DFT results

compound; space group; system; theory; remark; result
KNbS3; R3m; +1.5% [0001] uniaxial strain, lateral dimensions fixed; DFT-PBE; -; "energy relative to the unstrained cell 0.729 meV/atom; uniaxial stress, positive in tension 0.897 GPa"
cubic K2SnBr6; Fm-3m; +0.75% biaxial strain in the (001) plane; MACE-MPA-0+D3(BJ) (machine-learned potential); -; "energy relative to the unstrained cell 0.160 meV/atom; mean in-plane stress, positive in tension 0.106 GPa"
K2CdSiSe4; I-4; uniaxial strain ε = +1% along [110]; PET-OMAD-S (machine-learned potential); -; "energy relative to the unstrained cell -0.128 meV/atom; uniaxial stress, positive in tension -0.127 GPa"
CoNi4Si10; Immm; +2.4% biaxial strain in the (001) plane; PET-OMat-S (machine-learned potential); -; "energy relative to the unstrained cell 9.740 meV/atom; mean in-plane stress, positive in tension 4.918 GPa"
Fe3SnGe; R3m; (0001) plane strained biaxially by -1.5%; MACE-MPA-0 (machine-learned potential); -; "energy relative to the unstrained cell 5.541 meV/atom; mean in-plane stress, positive in tension -4.134 GPa"
In6Se5S; -; ultrathin sheet, isotropic in-plane strain of +1%; PET-MAD-S 1.6 (machine-learned potential); -; "energy relative to the unstrained cell 1.515 meV/atom; mean in-plane stress, positive in tension 0.683 N/m"
monoclinic Na2CO3; -; (001) plane strained biaxially by +1.5%; DFT-PBEsol; -; "energy relative to the unstrained cell 1.804 meV/atom; mean in-plane stress, positive in tension 1.657 GPa"
Pb2SSe; R-3m; under biaxial strain of +4.5% in the (0001) plane, other dimensions fixed; DFT-PBEsol; -; "energy relative to the unstrained cell 38.63 meV/atom; mean in-plane stress, positive in tension 4.688 GPa"
InAl3O6; Cm; (001) plane strained biaxially by +0.5%; PW91; doubtful: it includes the strain energy of another functional's geometry; energy relative to the unstrained cell 0.599 meV/atom
CdHgZn2S4; P3m1; (10-10) plane strained biaxially by +1%; DFT-PBEsol; -; "energy relative to the unstrained cell 1.473 meV/atom; mean in-plane stress, positive in tension 1.066 GPa"
δ3-MoN; -; +3.6% [0001] uniaxial strain, lateral dimensions fixed; PET-OMAD-S (machine-learned potential); -; "energy relative to the unstrained cell 24.77 meV/atom; uniaxial stress, positive in tension 21.70 GPa"
Al2NP; P3m1; (0001) plane strained biaxially by +1.5%; DFT-PBEsol; -; "energy relative to the unstrained cell 4.553 meV/atom; mean in-plane stress, positive in tension 3.266 GPa"